compound	space group	functional	remark	relative total energy (Ia-3 phase taken as zero) [meV per atom]
corundum-type In2O3	R-3c	PET-OMat-S+D3(BJ) (machine-learned potential)	-	22.73
Gd2O3	P-4m2	r²SCAN	doubtful: it includes the strain energy of another functional's geometry	234.4
A-type O3Y2	-	DFT-LDA	doubtful: it includes the strain energy of another functional's geometry	36.35
hexagonal La2O3	P-3m1	WC	doubtful: it includes the strain energy of another functional's geometry	-5.02